When the 60° perfect dislocation in CdTe (cadmium telluride) (F$\bar{4}$3m) (Burgers vector b = 1/2⟨110⟩, ξ = ⟨110⟩, glide on (111), lowest-energy core configuration among those tried, dipole supercell, d$_{core}$–core = 22 Å) is calculated with dielectric-dependent r2SCAN hybrid on r2SCAN geometries (remark: not checked against measurements; a split core, whose energy depends on the cell), the line energy (core and elastic parts, mean of the Cd and Te cores) is 0.563 eV/Å.
We ran HSE06 on r2SCAN geometries on the vacancy-type Frank partial dislocation in SiC (P6$_3$mc) (4H, Burgers vector b = 1/4[0001], dislocation line ∥ ⟨11-20⟩, (0001) fault plane, most stable core found, periodic dipole array, core–core distance 16 Å) (remark: not checked against measurements; a split core, whose energy depends on the cell) and found that its line energy (core, elastic and stacking fault parts, mean of the C and Si cores) is 2.451 eV/Å.
We ran dielectric-dependent r2SCAN hybrid on r2SCAN geometries on the Frank partial at the edge of an interstitial-type faulted loop in ZnS (zinc sulfide) (F$\bar{4}$3m) (b = 1/3⟨111⟩, line direction ⟨110⟩, stacking fault on (111), lowest-energy core structure found, dislocation dipole array with core separation 19 Å) (remark: not checked against measurements) and found that its line energy (core, elastic and stacking fault parts, mean of the S and Zn cores) is 1.088 eV/Å.
When the 60° perfect dislocation in Ge (Fd$\bar{3}$m) (Burgers vector 1/2⟨110⟩, line along ⟨110⟩, glide plane (111), core structure: glide set, with a 5/7 ring and its core atoms paired along the line, dipole array with cores 20 Å apart) is calculated with DFT (r2SCAN) (remark: not checked against measurements; the cell has little or no gap, so it may not be converged), the line energy (core and elastic parts) is 0.929 eV/Å.